DFT results

(101) face of α-cristobalite (SiO2) bearing 4.9 single silanols (≡Si–OH) per square nanometre, reaction O-WF5* + HCOOH → O-WF4(O2CH)* + HF (co-reactant's ligand exchange; following O-H* + WF6 → O-WF5* + HF; the grafted W is bonded to one O of the surface), cell area 1.63 nm² by HSE06-D3(BJ)//r²SCAN+rVV10 -> lowest unoccupied eigenvalue of the final-state slab (E_vac = 0, any gas-phase product removed) -4.89 eV